DFT results

Calculations on monoclinic TeO₂ (space group P2₁/c) with hybrid DFT (HSE06) yield a calculated band gap of 3.86 eV. When TeO2 (P41212) is measured, the optical gap is 3.5 eV.

With an independent-particle absorption spectrum (r2SCAN+rVV10, shifted to HSE06's gap), we obtain for RbSnF3 (space group R3m) (remark: by direct transitions alone, 0.07 eV above the indirect gap) a photon energy at which absorption reaches 1 per μm of 4.55 eV.

With r2SCAN, of the electrons alone, at long wavelengths, we obtain for Sr2BiScO6 (space group R-3) a refractive index of 2.100 and a birefringence of 0.023.

Calculations on BaTi2P2O (space group P4/mmm) with DFT (r2SCAN) yield a width of the hyperbolic range of photon energy of 0.00 eV, a chroma C* of 7, a lightness L* of 64, a redness a* of -2, a yellowness b* of -7 and a least plasma energy over polarisations of 1.49 eV.